Computed values

Compound & Space group & Functional & Mean distance from F to its 6 nearest neighbours [Å] & Mean distance from Cl to its 6 nearest neighbours [Å] \\
\hline
Cs$_2$RbKCl$_3$F & Pm, No. 6 & r2SCAN & 3.140 & 3.333 \\
Cs$_2$RbKClF$_3$ & Pm, No. 6 & r2SCAN & 2.976 & 3.206 \\